At the LAK on r²SCAN geometries level, an In atom (neighbours O at 2.11, 2.16, 2.17 and 2.25 Å; nearest metal Zn at 2.90 Å; 4.98 Å from the defect) with the most spin in its sphere at an O vacancy holding one H (charge 0; as H on metal; the missing O was bonded to 1 In, 1 Ga and 1 Zn; nearest metals Zn at 1.7 Å, In at 2.0 Å, Ga at 2.4 Å, Ga at 3.4 Å and Ga at 3.6 Å) in a-InGaZnO4 (cooling rate 3 K/ps) (remark: not checked against measurements; a learned potential made the glass; the isotropic part lacks core polarization; this form is never the stable one in HSE06) shows an A_iso(¹¹⁵In) of 2248 MHz, a smallest-magnitude principal value of the ¹¹⁵In hyperfine tensor of 2177 MHz, a ¹¹⁵In HFCC (intermediate-magnitude principal component) of 2183 MHz and a strongest principal hyperfine coupling to the indium-115 nucleus of 2386 MHz.